Calculated properties

An ordered monolayer of the carboxylic acid C7H5F9O2 (R-COOH → RCOO* + ½ H2, R = 1H,1H,2H,2H-perfluorohexyl) on adsorbate-free Cu(111) surface (packing density 2.6 molecules/nm², 1 per supercell) was studied in optB88-vdW on rev-vdW-DF2 geometries (remark: not checked against measurements; noisy by about 0.05 eV), where its WF of the uncoated surface equals 5.09 eV.